DFT results

formula	system	theory	remark	result
amorphous In-Ga oxide (In:Ga = 1:5)	Ga atom (bonded to 4 O at 1.81 to 1.95 Å), defect-free, quenched sample 8	HSE06 on r2SCAN geometries	such values missed their lab check; a learned potential made the glass	quadrupole coupling C_Q of ⁷¹Ga 20.3 MHz
amorphous Ga-Zn-O with Ga:Zn = 1:1	Ga atom (bonded to 4 O; 3.97 Å from the defect) at an O vacancy holding one H (charge -1; as H on metal; the missing O was bonded to 2 Ga and 1 Zn; nearest metals Ga at 1.9 Å, Zn at 2.1 Å, Ga at 2.6 Å, Zn at 3.0 Å and Zn at 3.1 Å)	r2SCAN	such values missed their lab check; a learned potential made the glass; metals trap two of the electrons	quadrupole coupling C_Q of ⁷¹Ga 6.8 MHz; field-gradient asymmetry η 0.60
amorphous Ga-Zn-O with Ga:Zn = 5:1	Ga atom (bonded to 4 O at 1.85 to 1.89 Å), pristine structure from quench run 6	r2SCAN	such values missed their lab check; a learned potential made the glass; the sign means little, as η is near 1	quadrupole coupling C_Q of ⁷¹Ga -15.4 MHz; field-gradient asymmetry η 1
amorphous In-Ga-O with In:Ga = 1:2	Ga atom (bonded to 4 O at 1.84 to 1.88 Å), pristine structure from quench run 6	HSE06 on r2SCAN geometries	such values missed their lab check; a learned potential made the glass	quadrupole coupling C_Q of ⁷¹Ga -19.0 MHz
amorphous In-Ga-Zn-O (In:Ga:Zn = 1:4:1)	Ga atom (bonded to 5 O; to 6 O without the defect; 2.41 Å from the defect) at an O vacancy holding one H (charge -1; as H on metal; the missing O was bonded to 3 Ga; nearest metals Ga at 1.5 Å, Ga at 2.1 Å, Ga at 2.4 Å, Ga at 3.7 Å and Ga at 3.8 Å)	HSE06 on r2SCAN geometries	such values missed their lab check; a learned potential made the glass; metals trap two of the electrons, and in HSE06 such forms are almost never as stable as charge +1	quadrupole coupling C_Q of ⁷¹Ga 18.3 MHz
amorphous In-Ga-Zn-O (In:Ga:Zn = 1:3:2)	Ga atom (bonded to 4 O at 1.83 to 1.89 Å) (the lower in coupling of 2 such), pristine structure from quench run 8	HSE06 on r2SCAN geometries	such values missed their lab check; a learned potential made the glass	quadrupole coupling C_Q of ⁷¹Ga -8.1 MHz
Ga$_{2}$O$_{3}$ in the amorphous phase	Ga atom (bonded to 4 O; to 5 O without the defect; 2.07 Å from the defect) at an O vacancy holding one H (charge +1; as H on metal; the missing O was bonded to 3 Ga; nearest metals Ga at 1.9 Å, Ga at 2.1 Å, Ga at 2.1 Å, Ga at 3.0 Å and Ga at 3.2 Å)	HSE06 on r2SCAN geometries	such values missed their lab check; a learned potential made the glass	quadrupole coupling C_Q of ⁷¹Ga -24.9 MHz
amorphous In-Ga-Zn oxide (In:Ga:Zn = 2:1:1)	Ga atom (bonded to 4 O; 2.99 Å from the defect) at interstitial H (charge -1; as a hydroxyl; nearest metals Zn at 2.4 Å, Zn at 2.4 Å, Ga at 2.8 Å, In at 2.9 Å and Ga at 3.0 Å)	LAK on r2SCAN geometries	such values missed their lab check; a learned potential made the glass; it may ionize in a larger cell; metals trap two of the electrons, and in HSE06 such forms are almost never as stable as charge +1	quadrupole coupling C_Q of ⁷¹Ga 22.1 MHz
amorphous Ga-Zn oxide (Ga:Zn = 1:2)	Ga atom (bonded to 4 O; 2.80 Å from the defect) at an O vacancy holding one H (charge -1; as H on metal; the missing O was bonded to 1 Ga and 2 Zn; nearest metals Zn at 1.3 Å, Zn at 2.0 Å, Ga at 2.7 Å, Ga at 3.2 Å and Ga at 3.4 Å)	LAK on r2SCAN geometries	such values missed their lab check; a learned potential made the glass; metals trap two of the electrons, and in HSE06 such forms are almost never as stable as charge +1	quadrupole coupling C_Q of ⁷¹Ga 18.0 MHz
amorphous Ga-Zn oxide (Ga:Zn = 2:1)	Ga atom (bonded to 4 O at 1.82 to 1.88 Å), defect-free, quenched sample 5	r2SCAN	such values missed their lab check; a learned potential made the glass	quadrupole coupling C_Q of ⁷¹Ga -23.3 MHz; field-gradient asymmetry η 0.03
amorphous In-Ga-O with In:Ga = 2:1	Ga atom (bonded to 4 O; 3.88 Å from the defect) at interstitial H (charge -1; as H on metal; nearest metals Ga at 1.6 Å, In at 2.3 Å, In at 2.9 Å, In at 3.5 Å and In at 3.6 Å)	LAK on r2SCAN geometries	such values missed their lab check; a learned potential made the glass; usually not the lowest form at this charge; includes a lasting rearrangement of the glass; the sign means little, as η is near 1	quadrupole coupling C_Q of ⁷¹Ga -33.2 MHz